{"formula": "GaAl₂As₂Sb", "sg": "No. 119", "xc": "PBEsol", "formation energy from the elements [eV atom⁻¹]": -0.3}